{"compound": "SnTeO₄", "space_group": "Pnc2, orthorhombic", "method": "r²SCAN", "electron effective mass [electron masses]": 0.41}
{"compound": "KLi₃Ni₄F₁₂", "space_group": "Im-3, cubic", "method": "r2SCAN+U", "electron effective mass [electron masses]": 8.80}
{"compound": "PbCd₂NpO₆", "space_group": "R3, rhombohedral", "method": "r²SCAN", "electron effective mass [electron masses]": 6.20}
{"compound": "C6H13FO5", "space_group": "P21", "method": "r2SCAN+rVV10", "electron effective mass [electron masses]": 3.20}
{"compound": "CdMn₂(P₂O₇)₂", "space_group": "P-1, triclinic", "method": "r2SCAN+U", "electron effective mass [electron masses]": 2.60}
{"compound": "InAlVF₆", "space_group": "P312, trigonal", "method": "r2SCAN+U", "electron effective mass [electron masses]": 0.94}
{"compound": "C₂₀H₁₂Cl₄N₂O₂", "space_group": "P-1, triclinic", "method": "r2SCAN+rVV10", "electron effective mass [electron masses]": 2.50}
{"compound": "Bi2MoO6", "space_group": "Pbca", "method": "r²SCAN", "electron effective mass [electron masses]": 0.40}
{"compound": "K8HBr3Cl4", "space_group": "R-3m", "method": "r2SCAN+rVV10", "electron effective mass [electron masses]": 0.68}
{"compound": "LiSrBi", "space_group": "Pnma, orthorhombic", "method": "r2SCAN+rVV10", "electron effective mass [electron masses]": 0.43}
{"compound": "Na₄SnSe₄", "space_group": "P-42₁c, tetragonal", "method": "r2SCAN+rVV10", "electron effective mass [electron masses]": 0.31}
{"compound": "Sr2GeAsN", "space_group": "P21/m", "method": "r²SCAN", "electron effective mass [electron masses]": 0.28}
{"compound": "YCd₃P₃", "space_group": "P6₃/mmc, hexagonal", "method": "r²SCAN", "electron effective mass [electron masses]": 0.66}
{"compound": "CsTe2O6", "space_group": "R-3m", "method": "r²SCAN", "electron effective mass [electron masses]": 0.28}
{"compound": "LiTbSe₂", "space_group": "R-3m, rhombohedral", "method": "r²SCAN", "electron effective mass [electron masses]": 0.44}
{"compound": "C₁₆H₁₃Br₂NO", "space_group": "P2₁/m, monoclinic", "method": "r2SCAN+rVV10", "electron effective mass [electron masses]": 4.40}
{"compound": "Ca₃In₂N₄", "space_group": "C2/c, monoclinic", "method": "r²SCAN", "electron effective mass [electron masses]": 0.22}
{"compound": "BaPb₅S₆", "space_group": "C2/m, monoclinic", "method": "r2SCAN+rVV10", "electron effective mass [electron masses]": 0.25}
{"compound": "AgCuHfSe₃", "space_group": "Cmcm, orthorhombic", "method": "r²SCAN", "electron effective mass [electron masses]": 0.51}
{"compound": "RbAuThTe₃", "space_group": "Cmcm, orthorhombic", "method": "r2SCAN+rVV10", "electron effective mass [electron masses]": 1.10}
{"compound": "KSbBr₂F₄", "space_group": "P4₂/m, tetragonal", "method": "r²SCAN", "electron effective mass [electron masses]": 1.10}
{"compound": "SrPtWO₆", "space_group": "P312, trigonal", "method": "r²SCAN", "electron effective mass [electron masses]": 3.70}
{"compound": "Cu₂MgO₄", "space_group": "Fd-3m, cubic", "method": "r²SCAN", "electron effective mass [electron masses]": 0.70}
{"compound": "ordered Sr₀.₅Ca₀.₅S", "space_group": "P6₃/mmc, hexagonal", "method": "r2SCAN+rVV10", "electron effective mass [electron masses]": 0.52}